Calculated properties

formula	method	remark	relative energy of substitutional Mo, referenced to the most stable Mo state there [eV]	energy of the Mo_Ir–V_Ir pair relative to the most stable Mo state there [eV]
bulk diffusion of Mo in fcc Ir	DFT-PBEsol	the same calculation in r2SCAN missed its lab check	0.00	1.84